DFT results

With DFT (r2SCAN), we obtain for Al<sub>2</sub>ZnPd<sub>4</sub>La [#166] a volume-normalized absorption cross section of a small nanosphere in water (400–700 nm) of 29 μm²/μm³ and a volume-normalized absorption cross section of a small nanosphere in water (700–1350 nm) of 3.4 μm²/μm³.
With r²SCAN+rVV10, we obtain for TaCu<sub>2</sub>S<sub>4</sub> [#111] a volume-normalized absorption cross section of a small nanosphere in water (400–700 nm) of 3.3 μm²/μm³ and a volume-normalized absorption cross section of a small nanosphere in water (700–1350 nm) of 4.2 μm²/μm³.
With DFT (r2SCAN), we obtain for Sn<sub>2</sub>Zn<sub>2</sub>La [#63] a volume-normalized absorption cross section of a small nanosphere in water (400–700 nm) of 13 μm²/μm³ and a volume-normalized absorption cross section of a small nanosphere in water (700–1350 nm) of 3.8 μm²/μm³.
With DFT (r2SCAN), we obtain for Zn<sub>2</sub>PtNi<sub>5</sub> [#65] a volume-normalized absorption cross section of a small nanosphere in water (400–700 nm) of 18 μm²/μm³ and a volume-normalized absorption cross section of a small nanosphere in water (700–1350 nm) of 3.8 μm²/μm³.
With DFT (r2SCAN), we obtain for MgRh3Ga2 [P6/mmm] a volume-normalized absorption cross section of a small nanosphere in water (400–700 nm) of 22 μm²/μm³ and a volume-normalized absorption cross section of a small nanosphere in water (700–1350 nm) of 4.7 μm²/μm³.
With DFT (r2SCAN), we obtain for AlMoRu<sub>2</sub> [#123] a volume-normalized absorption cross section of a small nanosphere in water (400–700 nm) of 8.4 μm²/μm³ and a volume-normalized absorption cross section of a small nanosphere in water (700–1350 nm) of 3.7 μm²/μm³.
With r²SCAN+rVV10, we obtain for Bi<sub>2</sub>Ag<sub>2</sub>Ca [#63] a volume-normalized absorption cross section of a small nanosphere in water (400–700 nm) of 22 μm²/μm³ and a volume-normalized absorption cross section of a small nanosphere in water (700–1350 nm) of 4.5 μm²/μm³.
Calculations on Pd<sub>2</sub>Zr [#139] with DFT (r2SCAN) yield a volume-normalized absorption cross section of a small nanosphere in water (400–700 nm) of 9.9 μm²/μm³ and a volume-normalized absorption cross section of a small nanosphere in water (700–1350 nm) of 8.4 μm²/μm³.
With DFT (r2SCAN), we obtain for PtRh<sub>3</sub>Ba<sub>2</sub>Sb<sub>4</sub> [#115] a volume-normalized absorption cross section of a small nanosphere in water (400–700 nm) of 27 μm²/μm³ and a volume-normalized absorption cross section of a small nanosphere in water (700–1350 nm) of 8.5 μm²/μm³.
Calculations on GaIr<sub>2</sub>Mg [#123] with DFT (r2SCAN) yield a volume-normalized absorption cross section of a small nanosphere in water (400–700 nm) of 18 μm²/μm³ and a volume-normalized absorption cross section of a small nanosphere in water (700–1350 nm) of 9.5 μm²/μm³.
With DFT (r2SCAN), we obtain for Rh<sub>3</sub>Ca<sub>2</sub>Sb [#166] a volume-normalized absorption cross section of a small nanosphere in water (400–700 nm) of 24 μm²/μm³ and a volume-normalized absorption cross section of a small nanosphere in water (700–1350 nm) of 4.6 μm²/μm³.
Calculations on HfTi2As2 [P4/mbm] with DFT (r2SCAN) yield a volume-normalized absorption cross section of a small nanosphere in water (400–700 nm) of 15 μm²/μm³ and a volume-normalized absorption cross section of a small nanosphere in water (700–1350 nm) of 4.7 μm²/μm³.